Simulation summary

DFT (PBE) run on Fe7Co4Ni3 (space group P4/mmm, tetragonal), ε_[001] = +1%, uniaxial finished: magnetic moment per atom = 2.0 μB per atom
DFT (PBEsol) run on Re3MoO12 (space group P4/mmm, tetragonal) finished: E_form = -1.8 eV/atom
SCAN run on MnFe2Co (space group Pmmm), -2.25% uniaxial strain along [100] finished: DOS near EF (about ±0.2 eV) = 0.956 states/eV per atom, mean Fermi velocity ⟨vF⟩ = 2.878 10⁵ m/s, spin polarisation of the electronic states near the Fermi level = 21.58 %, largest local magnetic moment (spin contribution) = 2.737 Bohr magnetons
DFT (PBEsol) run on IrNi5Cu2Al8 (space group Cmmm), -1% biaxial strain in the (001) plane finished: DOS near EF (about ±0.4 eV) = 0.353 states/eV per atom, E_strain = 2.604 meV/atom, ⟨σ∥⟩ (tension positive) = -3.538 GPa
PW91 run on B20 NiSi, ε_biax = +2.4% in the (001) plane finished: DOS near EF (about ±0.2 eV) = 0.312 states/eV per atom
DFT (PBEsol) run on Ge2SSe, two-dimensional (2D) nanosheet, biaxially strained in plane by -2% finished: EA = 3.3 eV
MACE-MPA-0 (machine-learned potential) run on tetragonal K2SnBr6 (space group P4/mnc, tetragonal), ε_[100] = +1%, uniaxial finished: E_strain = 0.090 meV/atom, uniaxial stress (tension positive) = 0.077 GPa
rev-vdW-DF2 run on SnGeO4 (space group Cmmm, orthorhombic) finished: calculated Eg = 0.6 eV
DFT (PBEsol) run on Ni2Cu2N (space group P4/mmm, tetragonal), ε_[110] = +0.8%, uniaxial (remark: doubtful) finished: DOS near EF (about ±0.2 eV) = 0.664 states/eV per atom, spin polarisation of the electronic states near the Fermi level = -33.23 %
PET-OMat-S (machine-learned potential) run on TaSi4C5 (space group P3m1, trigonal) finished: average volume per atom = 11 Å^3/atom
HSE06 hybrid DFT run on VCrCl6, two-dimensional (2D) nanosheet, -0.5% in-plane uniaxial strain perpendicular to the shortest lattice vector finished: largest local magnetic moment (spin contribution) = 2.952 Bohr magnetons
DFT (PBEsol) run on NaTiO2 (space group R-3m, rhombohedral) finished: average volume per atom = 13 Å^3/atom
DFT (PBE) run on wurtzite MgTe (space group P63mc), +0.5% biaxial strain in the (0001) plane finished: lowest zone-centre optic mode frequency (negative when imaginary) = 39.97 1/cm, average high-frequency dielectric constant = 5.540, static refractive index n(0) averaged over directions = 2.354, birefringence (ne − no) = 0.024
DFT (PBEsol) run on cubic BaSnO3 finished: electron band mass = 0.16 m_0 [experimental value: BaSnO3 (Pm-3m): electron mass 0.4 m_e (film, 298 K, La-doped, epitaxial on (001) SrTiO3, from thermopower vs carrier density)]
DFT (PBE) run on TiNbCSi (space group R3m), at 6 GPa finished: DOS near EF (about ±0.2 eV) = 0.584 states/eV per atom, mean Fermi velocity ⟨vF⟩ = 4.243 10⁵ m/s
GFN1-xTB (tight binding) run on Ti4MoC5 (space group R-3m, rhombohedral), ε_[0001] = +1%, uniaxial finished: average volume per atom = 10 Å^3/atom
r2SCAN meta-GGA run on La3Si2N3O4 (space group I-4m2) finished: crystallographic density Dx = 6.737 g/cc, mean nearest-neighbour distance = 2.098 Å, lattice parameter a = 3.661 Å, unit-cell edge length c = 21.29 Å, average nearest-neighbor distance at the 5-coordinate Si site = 1.833 Å
optB88-vdW run on Al3Ta3N8 (space group R-3m, rhombohedral), keeping the Al3V3N8 lattice finished: calculated minimum direct band gap = 1.346 eV
PBE+D3(BJ) run on ScSbS3 (space group C2/m, monoclinic) finished: average nearest-neighbor distance at the 5-coordinate Sc site = 2.634 Å
DFT (PBE) run on InAlSb2 (space group P-4m2, tetragonal) finished: lowest zone-centre optic mode frequency (negative when imaginary) = 48.38 1/cm
DFT (PBEsol) run on HfZr2NbO8 (space group R-3m, rhombohedral), pressurized to 7.5 GPa (remark: doubtful) finished: DOS near EF (about ±0.4 eV) = 0.314 states/eV per atom
DFT (PBE) run on In2AlAs2Sb (space group Imm2, orthorhombic), ε_[001] = -1.2%, uniaxial finished: calculated Eg = 0.0 eV
PBE+D3(BJ) run on HfMoCl6 (space group P312, trigonal), pressurized to 3 GPa finished: calculated Eg = 0.0 eV
PET-OMAD-S (machine-learned potential) run on Sn4Ge7Si (space group P3m1, trigonal), sheared by +1.5% between the [0001] and [11-20] axes finished: E_strain = 0.437 meV/atom, σ_shear = 0.349 GPa